When the MnP-type NiSi (011) twin boundary with Mo in place of Ni (3.01 at/nm² of solute) is calculated with r2SCAN + Landauer transport (remark: this method missed its lab check on pure metals' clean boundaries; may not be converged), the specific resistance added to the clean boundary's is 0.52 fΩ m², the specific resistance is 2.36 fΩ m², the mean electron reflection probability is 57.1 % and the Landauer conductance per area is 0.2420 ×10¹⁵ S/m².
We ran PBEsol + SOC + Landauer transport on fcc Ir Σ5 (310)[001] symmetric tilt grain boundary with Mg segregant (solute in place of Ir, solute density per area 1.07 nm⁻²) (remark: the same calculation in r2SCAN missed its lab check on pure metals' clean boundaries; may not be converged) and found that its specific resistance added to the clean boundary's is -0.031 fΩ m², its specific resistance is 0.794 fΩ m², its mean electron reflection probability is 60.8 % and its Landauer conductance per area is 0.7653 ×10¹⁵ S/m².